- orthorhombic ordered Mg0.5Hg0.5Te in Pmn2_1: BLYP (remark: doubtful: the gap is so narrow that the bands may be inverted) hole mass (harmonic mean over directions) 0.089 m_e
- rhombohedral Zn3Ga2Se6 in R3, +1% uniaxial deformation along [0001]: GGA-PBEsol energy relative to the unstrained cell 0.687 meV/atom, uniaxial stress, positive in tension 0.941 GPa
- orthorhombic ZnB2O4 (zinc metaborate) in Cccm: GGA-PBEsol volume 8.2 Å³ per atom
- tetragonal KLiO in P4/nmm: GGA-PBEsol shear modulus (Hill average) 26.68 GPa, Young's modulus (Hill average) 65.49 GPa, elastic constant C11 96.35 GPa, elastic constant C12 28.09 GPa, elastic constant C13 29.28 GPa
- orthorhombic ordered In0.8Ga0.2Sb in Imm2: PET-OMAD-S+D3(BJ) (machine-learned potential) (remark: without LO-TO splitting) top optical phonon 209 cm⁻¹
- monoclinic Rb2CaThO4 in P2/m, (010) biaxial strain, ε = +1.2%: r²SCAN longest distance from Th to its first shell of neighbours 2.383 Å, strain normal to the (010) plane -0.584 %
- Rb4RhO4 in C2/m: r²SCAN (remark: doubtful) mean electron mass 3.80 electron masses
- wurtz-stannite Cu2CdSiS4: HLE16 mean electronic relative permittivity 5.118, long-wavelength refractive index (mean over directions) 2.262
- cubic Yb6LuScO2 in Fm-3m: HSE volume 25.9 Å³ per atom
- MgAgVO4 in I-4: GGA-PBEsol elastic Debye temperature 284.9 K
- delafossite PdCoO2, +1.6% (10-10) biaxial strain, out-of-plane dimension fixed: optB88-vdW density of states within about 0.2 eV of the Fermi level 0.222 states/eV per atom, mean Fermi velocity 4.026 10⁵ m/s, energy relative to the unstrained cell 8.926 meV/atom, mean in-plane stress, positive in tension 8.004 GPa
- TiIr2In in Fm-3m: GGA-PBEsol density of states within about 0.2 eV of the Fermi level 1.263 states/eV per atom, mean Fermi velocity 1.968 10⁵ m/s